DFT results

Formula, System, Functional, Remark, Principal ¹³C hyperfine value (smallest in size) [MHz], Principal ¹³C hyperfine value (middle in size) [MHz], Principal ¹³C hyperfine value (largest in size) [MHz], Core-polarization part of the isotropic ¹³C hyperfine coupling [MHz]
4H-silicon carbide, "complex formed by S on the C site and Ti on the Si site, 4H polytype, charge +1, spin 1/2, on the quasi-cubic site of C and the quasi-cubic site of Si, about Cs symmetry, nucleus: C with 3 Si at 1.83 to 1.87 Å and 1 Ti at 1.97 Å, 1.97 Å from the atom with the most spin", HSE, not fully relaxed, -7.51, -9.22, -10.4, 2.86
diamond (carbon), "Ga on a lattice site, charge 0, spin 1/2, about C3v symmetry, nucleus: C with 3 C at 1.49 to 1.50 Å and 1 Ga at 1.86 Å, with the most spin", HSE, -, 4.44, 4.44, 133, -50.4